[PBE0] CuPN2 [I-42d], Pt substituting for Cu, 1 in 8: computed energy separation between the highest filled and lowest empty states = 2.294 eV, total magnetization of the cell = 1 μB, max. atomic spin moment m_s = 0.579 μB
[GGA-PBEsol] CsAgPbF₆ [P312], neutral Li interstitial defect, calculated in a cell of 27 atoms: computed energy separation between the highest filled and lowest empty states = 0.035 eV
[BEEF-vdW] BeV₂O₆ [C2], N-for-O substitution (site 3 of 3), dopant: N, 8.33%: computed energy separation between the highest filled and lowest empty states = 0.963 eV
[vdW-DF2] In8N3As5 [Pmm2], P substituting for As (site 1 of 3), 1 in 10: computed energy separation between the highest filled and lowest empty states = 0.000 eV
[HSE06] Sn₅Ge₈Si [Cm], Bi-for-Sn substitution (site 2 of 5), 1 out of 15: computed energy separation between the highest filled and lowest empty states = 0.000 eV
[DD-RSH-CAM] RbNaS [P4/nmm], Pt-for-Na substitution, 1 out of 8: computed energy separation between the highest filled and lowest empty states = 2.927 eV, total magnetization of the cell = 1 μB, max. atomic spin moment m_s = 0.643 μB
[MS1] In3AlAs2Sb2 [R3m], Sn substituting for In (next to 1 As and 3 Sb), 1 in 12: computed energy separation between the highest filled and lowest empty states = 0.000 eV
[SCAN0] CuHgF₅ [C2/m], Cd-for-Hg substitution, 1 out of 4: computed energy separation between the highest filled and lowest empty states = 3.498 eV, total magnetization of the cell = 0.000 μB, max. atomic spin moment m_s = 1.330 μB
[rev-vdW-DF2] Ga3AlP2Sb2 [Pmm2]: computed energy separation between the highest filled and lowest empty states = 0.170 eV
[HSE06] Al₃NP₂ [Imm2], Ge-for-N substitution, 1 out of 9: computed energy separation between the highest filled and lowest empty states = 0.000 eV, total magnetization of the cell = 1 μB, max. atomic spin moment m_s = 0.278 μB
[HSEsol] Y4Sb3Bi [Pm-3m], As substituting for Bi, 1 in 4: computed energy separation between the highest filled and lowest empty states = 0.000 eV
[HSE06] Mg₂CdHgTe₄ [I4̄], Bi-for-Te substitution, 1 out of 16: computed energy separation between the highest filled and lowest empty states = 0.000 eV
[GGA-PBEsol] SC16 GaAs, Ge-for-As substitution, 1 out of 16: computed energy separation between the highest filled and lowest empty states = 0.000 eV
[r2SCAN+rVV10] SnHfSe₃ [P1̄], Ta-for-Hf substitution, 1 out of 6: computed energy separation between the highest filled and lowest empty states = 0.000 eV
[optPBE-vdW] HfPtSi [Pnma], Sn-for-Pt substitution, 1 out of 8: computed energy separation between the highest filled and lowest empty states = 0.000 eV
[TASK] Cd₆Se₅Te [Pm], P-for-Se substitution (site 3 of 5), 1 out of 10: computed energy separation between the highest filled and lowest empty states = 0.000 eV
[HSE06] MoWS2Te2 [P-6m2], Cr substituting for Mo, 1 in 4: computed energy separation between the highest filled and lowest empty states = 0.140 eV
[HSE12s] monoclinic Ag₂CO₃, Ru-for-Ag substitution, 1 out of 12: computed energy separation between the highest filled and lowest empty states = 1.079 eV, total magnetization of the cell = 3 μB
[r2SCAN+rVV10] In₇GaAs₅Sb₃ [R3m], neutral As vacancy (site 3 of 5), calculated in a cell of 48 atoms: computed energy separation between the highest filled and lowest empty states = 0.000 eV
[r2SCANh] Mg₂RhBiO₆ [R3], Co-for-Rh substitution, 1 out of 4: computed energy separation between the highest filled and lowest empty states = 1.356 eV
[LDA] In₅Ga₃P₃As₅ [Pmm2]: computed energy separation between the highest filled and lowest empty states = 0.000 eV
[LDA] Fe₃Al₂Si₃ [P1̄], Ta-for-Al substitution (13-fold site), 1 out of 8: computed energy separation between the highest filled and lowest empty states = 0.000 eV
[HSE06] eta-UO₃, Nb-for-U substitution, 1 out of 8: computed energy separation between the highest filled and lowest empty states = 2.231 eV, total magnetization of the cell = 1 μB, max. atomic spin moment m_s = 0.691 μB
[GGA-PBEsol] wurtzite InSb, Pd-for-In substitution, dopant: Pd, 12.5%: computed energy separation between the highest filled and lowest empty states = 0.000 eV
[HISS+SOC] Ta₅Nb₂N₇ [P6̄m2], vanadium-for-Nb substitution, dopant: V, 25%: computed energy separation between the highest filled and lowest empty states = 0.000 eV
[HSE06] GeSi₅ [Amm2], Ga-for-Ge substitution, 1 out of 12: computed energy separation between the highest filled and lowest empty states = 0.000 eV
[r²SCAN] ordered In₂S₁.₅Se₁.₅ [Cm], neutral In vacancy (site 3 of 4), calculated in a cell of 30 atoms: computed energy separation between the highest filled and lowest empty states = 0.518 eV
[LDA] Pb₃Se₂Te [P3̄m1], neutral Te vacancy, calculated in a cell of 24 atoms: computed energy separation between the highest filled and lowest empty states = 0.000 eV
[r²SCAN] Mg2Si [Fm-3m], neutral Mg-on-Si antisite, 48-atom cell (remark: doubtful: the moment doesn't fit the electron count, so bands are partly filled on this k-mesh): computed energy separation between the highest filled and lowest empty states = 0.000 eV
[optB88-vdW] beta-As₂Te₃ [R3̄m], Ag-for-Te substitution (3-fold site), 1 out of 21: computed energy separation between the highest filled and lowest empty states = 0.000 eV
[HSE06] Ta₃VN₄ [P6̄m2], neutral vanadium vacancy, calculated in a cell of 32 atoms (remark: doubtful: the moment doesn't fit the electron count, so bands are partly filled on this k-mesh): computed energy separation between the highest filled and lowest empty states = 0.000 eV, total magnetization of the cell = 2 μB, max. atomic spin moment m_s = 0.782 μB
[SOGGA] tetragonal spinel GeCu₂O₄: computed energy separation between the highest filled and lowest empty states = 0.000 eV